Formula; Space group; Method; Spin magnetisation [T]
MgCr2Se4; Fd-3m; r2SCAN+SOC; 0.45
ScCoPtSn; F-43m; r2SCAN+SOC; 0.34
Ti4VMn; C2/m; r2SCAN+SOC; 0.20
FeCoNiGa; F-43m; r2SCAN+SOC; 1.34
CrAsSe; P2_13; r2SCAN+SOC; 0.61
Mn3Cr2Si3O12; Ia-3d; r2SCAN+SOC; 1.20
CaCuF4; Pnc2; r2SCAN+SOC; 0.16
Li2GdYF8; I-4; r2SCAN+SOC; 0.56